- gaseous GeCl3(NMe2)⁺, doublet, cation of: trichloro(dimethylamino)germane: ωB97X-D3(BJ) Ge–Cl interatomic distance (central atom to ligand) 2.083 Å, r(Ge-N) 1.942 Å, smallest chlorine–germanium–chlorine angle 114 °, maximum Cl-Ge-Cl angle 115 °, Cl-Ge-N bond angle (min.) 103 °, max. bond angle Cl-Ge-N 105 °